Compound & Symmetry & System & Theory & Result \\
\hline
η-AuSn₄ & Ccce, no. 68 & (001) biaxial strain, ε = -0.8% & DFT (PBEsol) & softest optical mode frequency at q = 0 (negative if unstable) 30.73 cm⁻¹ \\
AlB₂P₂Sb & P3m1, no. 156 & at the lattice parameters of GaB₂P₂Sb & DFT (PBEsol) & softest optical mode frequency at q = 0 (negative if unstable) 91.03 cm⁻¹ \\
Mg₄CuAg₂ & R3̄m, no. 166 & - & SevenNet-0 (machine-learned potential) & softest optical mode frequency at q = 0 (negative if unstable) 52.90 cm⁻¹ \\
Bi₄Se₂S & R3̄m, no. 166 & under 3 GPa & rVV10 & softest optical mode frequency at q = 0 (negative if unstable) 32.89 cm⁻¹ \\
InAlNSb & R3m, no. 160 & - & r2SCAN meta-GGA & softest optical mode frequency at q = 0 (negative if unstable) -27.22 cm⁻¹ \\
CdSnPAs & R3m, no. 160 & - & DFT (PBEsol) & softest optical mode frequency at q = 0 (negative if unstable) 45.05 cm⁻¹ \\
Hg₃NBr₃ & Pm, no. 6 & at the lattice parameters of Hg₃NI₃ & DFT (PBEsol) & softest optical mode frequency at q = 0 (negative if unstable) 16.91 cm⁻¹ \\
ordered Ga₀.₅Al₀.₅Sb & Pmm2, no. 25 & - & PET-MAD-S 1.6 (machine-learned potential) & softest optical mode frequency at q = 0 (negative if unstable) 43.57 cm⁻¹; lattice thermal conductivity (κxx + κyy + κzz)/3 at 300 K 32.23 W/m-K; directionally averaged lattice thermal conductivity at 300 K without isotope scattering 32.75 W/m-K \\
RbKAuBi & Ama2, no. 40 & - & SevenNet-0 (machine-learned potential) & softest optical mode frequency at q = 0 (negative if unstable) 18.15 cm⁻¹ \\
Z phase (TaCrN) & - & - & MACE-MPA-0 (machine-learned potential) & softest optical mode frequency at q = 0 (negative if unstable) 74.65 cm⁻¹ \\
ScIrRhGa & F-43m & - & DFT (PBEsol) & softest optical mode frequency at q = 0 (negative if unstable) 163.7 cm⁻¹ \\
CdSc₃O & Pm3̄m, no. 221 & - & r2SCAN meta-GGA & softest optical mode frequency at q = 0 (negative if unstable) 143.5 cm⁻¹ \\